## Ga7AlO12 (gallium aluminum oxide) (space group P-1, No. 2), P interstitial defect (P_i)
the study of a defect (r2SCAN, against HSE06's band edges) results
mid-gap defect formation energy in the most favourable chemical-potential limit: 2.05 eV
energy to form the interstitial from its elemental reservoir at a mid-gap Fermi level: 1.32 eV